CsRb2MnO4 (space group I-42m) by r2SCAN+U → CBM effective mass 14.00 mₑ
NH4PO2F2 (space group Pnma) by r2SCAN+rVV10 → Bader partial charge averaged over N sites -1.17 e, Bader partial charge averaged over H sites 0.51 e, Bader partial charge averaged over P sites 3.89 e, Bader partial charge averaged over O sites -1.54 e, Bader partial charge averaged over F sites -0.84 e
CaNi3B2 (space group P6/mmm) by r²SCAN → heat of formation -0.35 eV atom⁻¹
CuPO3F·2H2O (space group P21/c) by r2SCAN+rVV10 → bulk modulus 34 GPa